First-principles data

formula; functional; remark; ΔE_rxn (species adsorbed separately) [eV]
reaction cyclo[C(CH3)(O)CHCHCHCH]* → (MeCp)* + O* on Ru(0001); r2SCAN+rVV10//rev-vdW-DF2; not checked against measurements; -1.54
the reaction Mo(N(CH3)2)* + O* → Mo(CH3NCH2)* + OH* on Mo(111); r2SCAN+rVV10//rev-vdW-DF2; this method puts whole depositions too far uphill; 0.54